Simulation summary

Compound & Symmetry & Functional & Remark & Result \\
\hline
BiCl$_6$Ga & R$\bar{3}$ & PET-OMat-S+D3(BJ) (machine-learned potential) & - & ΔE$_f$ -1.27 eV atom⁻¹ \\
CrMo2C2 & R-3m & GGA-PBEsol & without LO-TO splitting & highest Γ-point phonon frequency 671 cm^-1 \\
Li3AgI4 & Amm2 & vdW-DF3-opt1 & - & electron effective mass 0.28 mₑ \\
BeCd$_3$S$_2$Te$_2$ & Pmm2 & GGA-PBEsol & - & theoretical density 5.292 g/cm³; nearest-neighbor distance averaged over all atoms 2.517 angstrom; a-axis length 4.122 angstrom; b-axis lattice constant 4.204 angstrom; c lattice constant 12.05 angstrom; ⟨d⟩ from the Be site to its 4 NNs 2.370 angstrom \\